{"formula": "pristine W(110) compared with an amorphous Si3N4 surface carrying 4.3 NH2 and 4.3 NH groups per nm²", "case": "initial uptake of Mo(CO)6 after the inhibitor butanal (100 Pa; a layer with a one-molecule gap in each cell wherever it stays), p_precursor = 10 Pa", "xc": "transition-state theory on r2SCAN+rVV10 (no better than guessing on published processes)", "remark": "this method missed its lab check on sticking probabilities; first steps on ideal surfaces, not a film's selectivity; one patch of a glass that a learned potential made; the slab has a lower form; this approach missed its lab check on selectivity; uptake on W(110) may be too high", "log10 of the uptake rate ratio of W(110) to Si3N4 at 150 °C": 11.8, "log10 of the uptake rate ratio of W(110) to Si3N4 at 250 °C": 10.3, "log10 of the uptake rate ratio of W(110) to Si3N4 at 350 °C": 9.3}